First-principles data

compound	case	method	d<sub>min</sub>(F_ads-Y_surf) [angstrom]	d<sub>min</sub>(H_ads-O_surf) [angstrom]
HF on the clean bixbyite Y<sub>2</sub>O<sub>3</sub>(111) surface	coverage 0.52 per nm², reacted: split into F (on Y) and H (on O), 1 F-H bond opened	r²SCAN+rVV10	2.40	0.96